r2SCAN+U predicts that beryllium chromate (Cc) has a mass per unit volume of 2.28 g cm⁻³ and an energy relative to the most stable decomposition products of 16 meV per atom.
r2SCAN meta-GGA predicts that FeCaIO6 (P312) has a mass per unit volume of 4.59 g cm⁻³ and a cohesive energy (E_coh) of 4.26 eV/atom.
r2SCAN meta-GGA gives SiNH (Iba2) a mass per unit volume of 1.85 g cm⁻³, an energy relative to the most stable decomposition products of 10 meV per atom and a cohesive energy (E_coh) of 4.67 eV/atom.
r2SCAN meta-GGA gives CaEuAlO4 (calcium europium aluminum oxide) (I4mm) a mass per unit volume of 5.84 g cm⁻³, an energy relative to the most stable decomposition products of 19 meV per atom and a cohesive energy (E_coh) of 6.00 eV/atom.
r2SCAN meta-GGA predicts that K2Hg5 intermetallic (P4/mbm) has a mass per unit volume of 7.33 g cm⁻³, an energy relative to the most stable decomposition products of 95 meV per atom, a cohesive energy (E_coh) of 0.76 eV/atom and a DOS at the Fermi level of 0.48 per eV per atom.
r2SCAN meta-GGA gives ThAsN (P4/nmm) a mass per unit volume of 9.80 g cm⁻³, a cohesive energy (E_coh) of 5.94 eV/atom and a DOS at the Fermi level of 0.11 per eV per atom.
GGA-PBE predicts that cubic CoZrF6 (Fm-3m) has a mass per unit volume of 3.25 g cm⁻³, an energy relative to the most stable decomposition products of -32 meV per atom and a cohesive energy (E_coh) of 5.26 eV/atom.
r2SCAN+rVV10 gives Rb5Pd2Cl9 (rubidium palladium chloride) (I4/mmm) a mass per unit volume of 3.42 g cm⁻³, an energy relative to the most stable decomposition products of 12 meV per atom and a cohesive energy (E_coh) of 3.29 eV/atom.